Simulation summary

Tricarbonyl(cycloheptatriene)molybdenum adsorbed on a full inhibitor layer of acetic acid (bound by AcOH + OH* → C2H3O2* + H2O; 3.4 per nm²), less one molecule per cell, on amorphous SiO2 with 4.1 OH per nm² (1.45 nm² cell) was studied in transition-state theory on ωB97M-V//r2SCAN+rVV10 (remark: not checked against measurements; one patch of a glass that a learned potential made; the slab has a lower form; with estimated vibrations), where its k_B T² d ln k_des/dT for molecular desorption at 250 °C equals 0.72 eV, its common logarithm of k_des in s⁻¹ for the molecularly adsorbed species leaving intact at 150 °C equals 9.4, its common logarithm of k_des in s⁻¹ for the molecularly adsorbed species leaving intact at 250 °C equals 11.0 and its common logarithm of k_des in s⁻¹ for the molecularly adsorbed species leaving intact at 350 °C equals 12.1.